Q: What does DFT-r2SCAN give for Y6SiP2S3 [C2/m, monoclinic]?
A: The imaginary part of the dielectric constant due to interband transitions at 0.5 eV is 2.9, the imaginary part of the dielectric constant due to interband transitions at 0.75 eV is 1.6, the imaginary part of the dielectric constant due to interband transitions at 1 eV is 2.1, the imaginary part of the dielectric constant due to interband transitions at 1.25 eV is 2.3, the imaginary part of the dielectric constant due to interband transitions at 1.5 eV is 3.2 and the imaginary part of the dielectric constant due to interband transitions at 2 eV is 5.8.

Task: estimate the DFT-r2SCAN result for TiPt3Al2 [P-3m1].
Answer: electric field gradient (EFG) V_zz at titanium nuclei -2.26 ×10²¹ V/m², EFG asymmetry (Ti) 0.00, size of the Ti NMR quadrupolar coupling C_Q 13.5 MHz and highest-frequency Ti NQR line 2.90 MHz

Task: estimate the DFT-r2SCAN result for Ca2BiRhO6 [P21/c].
Answer: hole eff. mass (b direction) 1.9 mₑ, hole effective mass m_h* at 9° from the (100) normal 2.0 mₑ and valence-band hole effective mass at an angle of 9° to c 2.5 mₑ

Q: What does r2SCAN+U+rVV10 give for Rb2CaMnI6 [R-3, rhombohedral]?
A: The calculated smallest direct gap is 3.64 eV and the bandgap calculated with spin–orbit coupling (SOC) is 3.44 eV.